At the phonons at Γ and the response to a field (r2SCAN) level, chalcopyrite magnesium silicon diphosphide shows a static permittivity, as AMSET was given it of 10.1 and a polar phonon's effective energy of 55 meV.